Calculated properties

amorphous Ga-Zn oxide (Ga:Zn = 5:1), O atom (bonded to 3 Ga; 2.63 Å from the defect) at interstitial H (charge -1; as H on metal; nearest metals Ga at 1.5 Å, Ga at 1.8 Å, Ga at 3.0 Å, Ga at 3.1 Å and Ga at 3.2 Å) by r2SCAN (remark: not checked against measurements; a learned potential made the glass; usually not the lowest form at this charge; without the cell's charged background, about 0.2 eV higher per unit of positive charge; with the core hole its sign may differ) -> initial-state oxygen 1s core-electron binding energy minus its mean value in the film without defects -0.14 eV, change in the atom's initial-state O 1s binding energy on introducing the defect -0.02 eV
aqueous conversion of [Cu(HO2)(H2O)4]⁺ (square pyramidal, doublet, ligand bound by 1 O, protonated at O) to [Cu(HO2)(H2O)3]⁺ (square planar, doublet, ligand bound by 1 O, protonated at O), balanced by liquid water; ligand, in any protonation state: peroxide by PBE0-D3(BJ)/SMD//B3LYP-D4 with no outer waters (remark: not checked against measurements) -> standard Gibbs free energy change at 25 °C 4.7 kJ mol⁻¹
GaMe3 adsorbed on bare monoclinic ZrO2(-111), associative (non-dissociative) adsorption at 0.75 nm⁻² by RPA+rSE@PBEsol//r2SCAN+rVV10 (remark: not checked against measurements) -> E_ad (negative values indicate attraction to the surface) -1.48 eV
CH2CHCHC(ads) → CHCHCHC(ads) + H(ads) on Si-terminated tetragonal WSi2(112) by harmonic transition-state theory on rev-vdW-DF2 (remark: this method missed its lab check on barriers; the surface itself rearranges) -> log10 of the forward rate constant in s⁻¹ at 200 °C -0.7, log10 of the forward rate constant in s⁻¹ at 300 °C 1.7, log10 of the forward rate constant in s⁻¹ at 400 °C 3.4
ligand redistribution TiBr4(g) + SiH2Cl2(g) → TiHBr3(g) + SiHBrCl2(g) by transition-state theory with Eckart tunneling on PBE0-D3(BJ)//ωB97X-D3(BJ) (remark: not checked against measurements; part of the path wasn't followed, so the barrier may be higher) -> log₁₀ of the rate coefficient in cm³ molecule⁻¹ s⁻¹ at 100 °C in the high-pressure limit -28.1, log₁₀ of the rate coefficient in cm³ molecule⁻¹ s⁻¹ at 200 °C in the high-pressure limit -25.3, log₁₀ of the rate coefficient in cm³ molecule⁻¹ s⁻¹ at 300 °C in the high-pressure limit -23.4, log₁₀ of the rate coefficient in cm³ molecule⁻¹ s⁻¹ at 400 °C in the high-pressure limit -22.1
magnesium-doped HfO2, monoclinic P21/c polymorph, 3.12% cation-site substitution, 1.56% of O sites vacant as compensation, zero external stress, random alloy modelled by one Hf31MgO63 SQS by HSE06 on r2SCAN+rVV10 geometries (remark: not checked against measurements) -> total energy difference with respect to the polar Pca2_1 polymorph -70.3 meV per formula unit
otherwise H-passivated 4H-SiC(0001) surface with bilayer-high steps, reaction BH2* → BH* + H* (decomposition of an adsorbed fragment; the group's H moves to a surface C atom that is two bonds from its site) at two neighbouring atoms of a step's edge (C-BH2 and bare C), cell cross-section 2.62 nm² parallel to the surface by ωB97M-V//r2SCAN+rVV10 (remark: r2SCAN+rVV10 missed its lab check on barriers) -> ΔE‡ 1.17 eV
RhH adsorbed on the Al/Rh termination of RhAl(110) by rev-vdW-DF2 -> net QTAIM charge on the adsorbate -1.05 e, ΔΦ (after minus before adsorption) at one adsorbate per 1.01 nm² -0.19 eV, top harmonic vibrational frequency of the adsorbed species 1224 cm-1
interfacial C at coincident Mo(110)/TiN(001), one impurity atom per 0.84 nm², near-coincidence match of 12:10 surface cells, in-plane rotation 26.2°, misfit accommodated by straining TiN -1.9% and -4.1% by PBEsol (remark: the same calculation in r2SCAN missed its lab check; an idealized interface, with no sites tried inside the TiN; the fracture surfaces are metastable) -> Rice-Wang strengthening energy per solute atom (positive = strengthening, negative = embrittling), solute remaining on the TiN surface 3.74 eV
β-Ga2O3 (space group C2/m), N at an interstitial site, spin magnetic moments of 1 and 0 μB in charge states +4 and +3, respectively by DD-r2SCAN + one-dimensional multiphonon theory with HSE06 coupling (remark: the same atoms are lower as another defect; other routes probably dominate; such values missed their lab check badly, and real capture can be far faster) -> electron capture cross-section σ_n at 300 K via direct multiphonon emission, defect charge q = +4 before capture 9e-21 cm²
CHNH* decomposition to CH* + NH* on an Si-terminated PtSi(011) slab with axes labelled so that b < a < c by harmonic transition-state theory on optB88-vdW//rev-vdW-DF2 (remark: the same calculation in rev-vdW-DF2 missed its lab check on barriers) -> log10 of the forward rate constant in s⁻¹ at 200 °C -7.5, log10 of the forward rate constant in s⁻¹ at 300 °C -3.9, log10 of the forward rate constant in s⁻¹ at 400 °C -1.4
wurtzite-structure GaN with 25% of its cation sites occupied by Sc, (0001) film, +1% biaxial strain, one Ga36Sc12N48 SQS, lowest-barrier unconstrained switching path found, 48 f.u. by HSE06 on r2SCAN+rVV10 geometries (remark: not checked against measurements) -> energy barrier to polarisation reversal, ΔE_b 85.5 meV per formula unit
W (space group Im-3m), freestanding 0.94-nm-diameter nanowire oriented along the [111] direction, temperature 300 K, axial current flow, 12 atoms in the 1D unit cell by r2SCAN (remark: not checked against measurements) -> G_ball 10.3 G₀, ballistic conductance per unit area 1.14 ×10¹⁵ S/m², conductance per unit cross section relative to bulk in the ballistic limit 1.37, ratio of electrical conductivity to that of the bulk for a common constant relaxation time 0.766
wurtzite-structure GaN with 29.2% of its cation sites occupied by Sc, zero external stress, random alloy modelled by one Ga34Sc14N48 SQS by r2SCAN (remark: the same calculation in HSE06 missed its lab check) -> calculated band gap (counting any defect levels) 2.92 eV
non-crystalline In–Ga–Zn oxide with [In]:[Ga]:[Zn] = 1:2:1, In atom (neighbours O at 2.10, 2.21, 2.28 and 2.46 Å; nearest metal Ga at 2.87 Å; 2.55 Å from the defect) with the most spin in its sphere at an O vacancy holding one H (charge 0; as H on metal; the missing O was bonded to 1 In and 2 Ga; nearest metals Ga at 1.9 Å, In at 2.6 Å, Ga at 2.7 Å, In at 3.0 Å and In at 3.6 Å) by r2SCAN (remark: a learned potential made the glass; this form is never the stable one in HSE06) -> s-projected atomic spin population (PAW sphere) 0.231 electrons, p-orbital spin population in the atom's PAW sphere 0.094 electrons, d-orbital spin population in the atom's PAW sphere -0.005 electrons
clean ruthenium (0001) surface, reaction SiMe3Cl → C3H8ClSi* + H* (by C-H scission; SiMe3Cl = chlorotrimethylsilane), cell footprint 1.01 nm² by r2SCAN+rVV10 (remark: not checked against measurements) -> energy of the adsorbed products relative to the separated reactants, with surface annealing -1.57 eV
wurtzite-structure Al0.75Sc0.25N with 16.7% of its cation sites occupied by Y, (0001) film, equibiaxial strain 0%, one SQS realization, cell contents Al28Sc12Y8N48 by r2SCAN+rVV10 -> average Bader charge of Al 2.49 e, average Bader charge of Y 1.97 e, average Bader charge of Sc 1.88 e, average Bader charge of N -2.25 e
dissociative ionization channel Sn(allyl)(g) + e⁻ → Sn⁺(g) + allyl(g) + 2 e⁻ by PBE0-D3(BJ)//ωB97X-D3(BJ) (remark: not checked against measurements) -> thermodynamic threshold energy at 0 K 9.20 eV
the reaction Rh(MeCp)(chd)* + O* → Rh(cyclo[C(CH2)CHCHCHCH])(chd)* + OH* on Rh(111), chd: 1,3-cyclohexadiene by rev-vdW-DF2 (remark: this method missed its lab check) -> E_act vs. separately adsorbed reactants 1.08 eV
gaseous Ta(OMe)2⁺, triplet, cation of: dimethoxotantalum by PBE0-D3(BJ)//ωB97X-D3(BJ) (remark: the singlet is spin-contaminated, so the true gap may differ much; a ground state's spin is unsure) -> E_el(S = 0) − E_el(S = 1) 0.04 eV
CHCHCHCHCHC* → CHCHCCHCHC* + H* on C49 TiSi2(021) (Si-terminated, a < c < b setting) by harmonic transition-state theory on rev-vdW-DF2 (remark: this method missed its lab check on barriers; the barrier may be far too high, as the path may not begin at the reactant's lowest pose) -> log10 of the forward rate constant in s⁻¹ at 200 °C 7.0, log10 of the forward rate constant in s⁻¹ at 300 °C 8.1, log10 of the forward rate constant in s⁻¹ at 400 °C 8.9
ion-pair production in the gas phase (e + RuCl2Br → RuClBr⁺ + Cl⁻ + e) by B2GP-PLYP-D3(BJ)//ωB97X-D3(BJ) (remark: not checked against measurements) -> thermodynamic threshold energy at 0 K 8.44 eV
pristine (111) face of Cu2O, ordered monolayer of the alcohol C4H10O (R-OH → RO* + H*, R = butyl, H* on a surface anion), areal density 3.23 nm⁻², 1-molecule supercell by optB88-vdW on rev-vdW-DF2 geometries (remark: this kind of calculation missed its lab check; such changes were mostly too negative; a non-stoichiometric surface may be more stable; protons moved, so the layer isn't quite the equation's product; includes a rearrangement of the surface) -> ΔWF upon coating (vacuum-level offset, band bending not included) -1.89 eV
Mo(100) (A2, bcc) with a thin melt-quenched Si3N4 cap, overlayer of 48 atoms/nm², configurational average (n = 2), 159 Å² surface supercell by PBEsol + Boltzmann transport (remark: the same calculation in r2SCAN missed its lab check; a learned potential made the layer; the bare face reconstructs in this cell) -> degree of diffuse electron scattering, 1 - p (0 when purely specular) 0.765, thickness-normalized surface resistivity contribution, Δρ·t per surface, thick film 9.37 μΩ cm nm